monoclinic K2Mo2O5(C2O4)2·2H2O (P21/c) was studied in r2SCAN+U+rVV10, where its elastic tensor component C44 equals 11.8 GPa, its elastic tensor component C55 equals 15.2 GPa, its elastic tensor component C66 equals 20.1 GPa, its elastic tensor component C15 equals 9.6 GPa, its elastic tensor component C25 equals -3.1 GPa and its elastic tensor component C35 equals 7.5 GPa.
tetragonal Mg9InSn2 (P4/mmm) was studied in r²SCAN, where its elastic tensor component C11 equals 86.7 GPa, its elastic tensor component C12 equals 28.0 GPa, its elastic tensor component C13 equals 26.1 GPa, its elastic tensor component C33 equals 90.7 GPa, its elastic tensor component C44 equals 23.8 GPa and its elastic tensor component C66 equals 24.5 GPa.